First-principles data

CoMg4Zn4 in P-6, no. 174 | PET-OMat-S (machine-learned potential) (remark: doubtful: the cell and its end members may not have kept one structure) | formation energy referenced to the P-62m phases of CoZn8 and CoMg8 -23.11 meV per atom